Simulation summary

Formula	Space group	Method	Electronic density of states near the Fermi level (within about 0.2 eV) [states/eV per atom]
tetragonal CuSn4	P4/nbm, tetragonal	DFT (LDA)	0.401